Simulation summary

Ge3Bi2S6 (Cm, monoclinic), Cl_S defect (site 3 of 6), 1 in 18; rVV10; density of states within about 0.4 eV of the Fermi energy: 0.236 states/eV per atom